At the r²SCAN+D3(BJ)+SOC level, Ta6WPt (space group I4/mmm, #139) shows a D(E) averaged from about 0.2 eV below to about 0.2 eV above EF of 0.556 states/eV per atom.
According to MS-PBEl, Cs2NaScH6 (space group Fm-3m) has a mean atomic volume of 19.4 Å^3/atom.
According to PET-OMat-S (machine-learned potential), VNi5 (space group C2/m, #12) (+0.5% uniaxial strain along [001]) has a mean atomic volume of 11.0 Å^3/atom.
According to PET-MAD-S 1.6+D3(BJ) (machine-learned potential), CdAt2 (space group R-3m, #166) (at 1 GPa) (remark: without LO-TO splitting) has a maximum zone-center phonon frequency (no LO-TO splitting) of 132 cm-1.
According to PET-OMat-S (machine-learned potential), Zr2AuZn (space group Cmmm) has a lowest ω_opt(Γ) (< 0 if imaginary) of 44.52 cm-1.
At the HISS level, TaNiCu2 (space group P4/mmm, #123) (on the lattice of TaNiAl2) shows a D(E) averaged from about 0.2 eV below to about 0.2 eV above EF of 0.579 states/eV per atom and a mean magnitude of the group velocity on the Fermi surface of 4.571 10⁵ m/s.
According to SCAN+rVV10, Na2ScCl5 (space group P4/mmm, #123) (remark: doubtful) has a me* of 2.91 m_e.
According to revTPSS, CaPd2Sb (space group R-3m, #166) has a ΔHf of -0.70 eV atom⁻¹.
According to r2SCAN, ordered GeS0.2Se0.6Te0.2 (space group R3m, #160) (remark: without LO-TO splitting) has a maximum zone-center phonon frequency (no LO-TO splitting) of 253 cm-1.
At the LDA level, CaAgAs (space group P63mc) (on the lattice of CaAgSb) shows a computed min. direct gap of 0.159 eV.
According to sX-LDA, HfSeTe (space group P3m1) has a computed band gap of 0.00 eV.
At the evGW0@PBEsol level, SnSi5 (space group Imm2, #44) shows a computed band gap of 0.80 eV.